r2SCAN gives LaThSiI (P3m1) a mass density of 6.82 g/cc, an energy relative to competing phases of 188 meV atom⁻¹, a cohesive energy Ec of 4.90 eV/atom and a total DOS at the Fermi energy of 0.34 per eV per atom. r2SCAN predicts that Na₂PtO₂ (Immm) has a mass density of 6.71 g/cc, an energy relative to competing phases of -30 meV atom⁻¹ and a cohesive energy Ec of 3.95 eV/atom. r2SCAN+rVV10 predicts that Ta₅WPb (P4/nmm) has a mass density of 15.98 g/cc, a cohesive energy Ec of 7.54 eV/atom and a total DOS at the Fermi energy of 0.856 per eV per atom. r2SCAN+rVV10 predicts that Ca2O(OH)2 (R-3m) has a mass density of 2.74 g/cc and a cohesive energy Ec of 4.91 eV/atom.